trigonal LaGa2Ge2 (P-3m1) | vdW-DF-C09 | calculated band-gap energy: 0.0 eV
3R-molybdenum disulphide (R3m) | GLLB-SC | calculated band-gap energy: 1.4 eV
monoclinic In3GaAl3P7 (Cm), neutral P-site vacancy (VP) (site 1 of 7), supercell of 42 atoms | r2SCANh (remark: doubtful) | total magnetization of the cell: 1 Bohr magnetons
Y3Zn2Ga (P-3m1), (11-20) surface, 10.0 Å film | DFT (r2SCAN) | surface energy per unit area: 1.2 J/m^2
CuBiO3 (Pnma), (100) surface, 13.2 Å film | vdW-DF-cx | work function: 5.3 eV
cubic MgIrAgIn (110) surface (F-43m), 9.1 Å thin film | hybrid DFT (HSE06) | density of states N(E) averaged over approximately E_F ± 0.2 eV: 0.310 states/eV per atom
PbGe2F6 (C2/m), (010) surface, 6.9 Å film | hybrid DFT (HSE06) (remark: doubtful: the cells may differ in a second way, such as a distortion that only some of them made, so their differences needn't come from the stated change) | calculated band-gap energy: 5.7 eV
ZrMnGe (I4/mmm), (100) surface, 11.3 Å film | r2SCAN+rVV10 | surface energy per unit area: 2.2 J/m^2
monoclinic Mo3VS5Se3 (Pm), neutral Mo-site vacancy (v_Mo) (site 1 of 3), supercell of 24 atoms | DFT (r2SCAN) | density of states N(E) averaged over approximately E_F ± 0.4 eV: 0.429 states/eV per atom
Sn5S6Se4 (P3m1), neutral S-on-Se antisite (site 2 of 4), 45-atom cell | r2SCAN+D3(BJ) | avg. 1NN radial relaxation around the defect (+ outward, − inward): -0.036 Å | max. displacement of host atoms: 0.038 Å
ZrTaSi (I4/mmm), (001) surface, 7.3 Å film | HSE03 | calculated band-gap energy: 0.0 eV
tetragonal Ir3Pt (110) surface (P4/mmm), 9.6 Å thin film | DFT (r2SCAN) | density of states N(E) averaged over approximately E_F ± 0.2 eV: 1.187 states/eV per atom